DFT results

Calculations on tetragonal Ba2SrCaTi4O12 in I4/mmm, no. 139 with PBE+U yield a calculated band gap of 2.27 eV.